Within WC, Co3PdB2 (space group Fmm2) (+3% uniaxial strain along [001]) is found to have a total magnetic moment per atom of 0.46 μ_B/atom.
CaMnSiO5 (space group C2/c, No. 15) was studied in PBE+U, where its total magnetic moment per atom equals 0.38 μ_B/atom.
NaMn2InTe4 (space group I-42m) (+1.5% uniaxial strain along [110]) was studied in DFT (r2SCAN), where its total magnetic moment per atom equals 0.00 μ_B/atom.
RuCoNi2Al5 (space group Pmm2, No. 25) was studied in DFT-PBE, where its total magnetic moment per atom equals 0.24 μ_B/atom.
PbFe2TiO6 (space group R3, No. 146) (constrained to the PbFe2SnO6 lattice) was studied in HSE03, where its total magnetic moment per atom equals 0.00 μ_B/atom.
MoReTe4 (space group P-6m2, No. 187) was studied in DFT (LDA), where its total magnetic moment per atom equals 0.00 μ_B/atom.
WVS3Se (space group P3m1, No. 156) (+2% [11-20] uniaxial strain) was studied in PBE+D3(BJ), where its total magnetic moment per atom equals 0.14 μ_B/atom.
Cu2CrOF4 (space group Cmcm, No. 63) was studied in DFT (r2SCAN), where its total magnetic moment per atom equals 0.25 μ_B/atom.
Within DFT (LDA), CdMnZnTe3 (space group Imm2, No. 44) is found to have a total magnetic moment per atom of 0.83 μ_B/atom.
Within DFT (LDA), Y3TiO6 (space group P-62m, No. 189) (under biaxial strain of +2.25% in the (0001) plane, other dimensions fixed) is found to have a total magnetic moment per atom of 0.07 μ_B/atom.
Within DFT-PBEsol, FeNiB8 (space group C2/m, No. 12) is found to have a total magnetic moment per atom of 0.10 μ_B/atom.
RuCo2Cu (space group Cm, No. 8) (+1.5% (100) biaxial strain) was studied in DFT (LDA), where its total magnetic moment per atom equals 0.76 μ_B/atom.
Within revTPSS, SrFeCO2 (space group P4/mmm) is found to have a total magnetic moment per atom of 0.34 μ_B/atom.
Within DFT-PBE, SnReSe4 (space group P3m1) (at 4 GPa) is found to have a total magnetic moment per atom of 0.15 μ_B/atom.
Within revTPSS, Sb2RuFeO6 (space group R3) is found to have a total magnetic moment per atom of 0.40 μ_B/atom.
Within DFT (LDA), Fe2PtNi (space group Pmmm) (+1.6% biaxial strain in the (010) plane, other dimensions held) is found to have a total magnetic moment per atom of 1.57 μ_B/atom.
Na3MnCPO7 (space group P21/m) (-1.6% uniaxial strain along [010]) was studied in mBJ, where its total magnetic moment per atom equals 0.38 μ_B/atom.
Rb4Cr2O5 (space group Cm, No. 8) was studied in PBE+U, where its total magnetic moment per atom equals 0.00 μ_B/atom.
Within DFT-PBE, T′-Nd2CuO4 ([100]–[001] shear strain: +5.4%) is found to have a total magnetic moment per atom of 0.81 μ_B/atom.
Co3Au3Sn2 (space group P-6m2, No. 187) (under biaxial strain of +3% in the (0001) plane, other dimensions fixed) was studied in PW91, where its total magnetic moment per atom equals 0.48 μ_B/atom.
Ce2Ni2In (space group P4/mbm, No. 127) (constrained to the La2Ni2In lattice) was studied in DFT-PBE, where its total magnetic moment per atom equals 0.12 μ_B/atom.
Within DFT-PBEsol, B2 NiAl (constrained to the NiMn lattice) is found to have a total magnetic moment per atom of 0.00 μ_B/atom.
Within DFT-PBE, BaCuFeAs2 (space group F222) (on the lattice of BaAgFeAs2) is found to have a total magnetic moment per atom of 0.00 μ_B/atom.
cubic perovskite LaFeO3 (at 2 GPa) was studied in DFT-PBE, where its total magnetic moment per atom equals 0.58 μ_B/atom. Experimentally, LaFeO3 (orthorhombic perovskite, Pnma) at ambient pressure has a saturation moment per atom of 0.0088 μB (single crystal, in a saturating field, weak ferromagnetic moment of canted antiferromagnet, bulk).